| formula | symmetry | system | method | remark | result |
|---|---|---|---|---|---|
| OsBi₂SrO₈ | Cmmm | - | r2SCAN shifted to the HSE06 gap + SOC | - | α at 589 nm (direct transitions only) 24 per μm |
| MgPd3Au2 | P-62m | - | DFT-r2SCAN | - | principal component of the electric field gradient at the gold site -10.8 ×10²¹ V/m²; η of the EFG at Au 0.00; Au quadrupolar coupling magnitude 143 MHz; position of the highest-frequency peak in the gold NQR spectrum 71.4 MHz |
| Hf4IrAg | P4/mmm | 193Ir Mössbauer spectrum | DFT-r2SCAN | - | quadrupolar splitting for Ir -1.82 mm/s; principal component of the electric field gradient at the iridium site -11.8 ×10²¹ V/m²; η of the EFG at Ir 0.00 |
| Sr2Cu2HfS5 | C2/m | - | GW (G₀W₀@r2SCAN) | - | calculated bandgap 1.32 eV |
| Pt₄LaSi | Cmcm | - | DFT-r2SCAN | - | η of the EFG at La 0.00 |
| Ti3AuC | Cmcm | - | DFT-r2SCAN | - | principal component of the electric field gradient at the gold site 26.0 ×10²¹ V/m²; η of the EFG at Au 0.46; Au quadrupolar coupling magnitude 344 MHz; position of the highest-frequency peak in the gold NQR spectrum 178 MHz; η of the EFG at C 0.01 |
| Tl3CrTi2S6 | C2/m | - | DFT-r2SCAN | - | NN Cr–S separation 2.42 Å; NN Ti–S separation 2.44 Å; NN Tl–S separation 3.34 Å |
| Pd₄Se (100)/InGaP₂ (100) [zincblende (110)] junction | - | - | r2SCAN+rVV10 | this method failed a lab check: work of separation | work of separation 2.51 J m-2 |
| ZnPtIrLa₂ | P4/nmm | 193Ir Mössbauer spectrum | DFT-r2SCAN | - | quadrupolar splitting for Ir 1.98 mm/s; principal component of the electric field gradient at the iridium site 12.8 ×10²¹ V/m²; η of the EFG at Ir 0.00 |
| O3-NaRhO2 | R-3m | Ca on Na's site, in the growth that favours it most | r2SCAN with HSE06 band edges | further charges may be stable | formation energy (charge +1, Fermi level at VBM) -0.82 eV |
| Zn₅VTi₄ | Pmmm | - | DFT-r2SCAN | - | Ti 3d partial density of states at the Fermi level per eV per Ti atom 0.85; V 3d partial density of states at the Fermi level per eV per V atom 0.69; Zn 3d partial density of states at the Fermi level per eV per Zn atom 0.015 |
| IrBa₄ | I4₁/amd | 193Ir Mössbauer spectrum | DFT-r2SCAN | - | Ir Mössbauer shift δ (w.r.t. Ir metal) 2.50 mm/s; quadrupolar splitting for Ir -3.21 mm/s; principal component of the electric field gradient at the iridium site -20.8 ×10²¹ V/m²; η of the EFG at Ir 0.00 |